Calculated properties

r²SCAN+rVV10 gives the SnS-type SnGeSSe monolayer with an upper Ge–S sublayer and a lower Sn–Se sublayer (uniform P reversal, clamped lattice) (remark: not checked against measurements) a polarization switching barrier of 514.83 meV per 4-atom cell.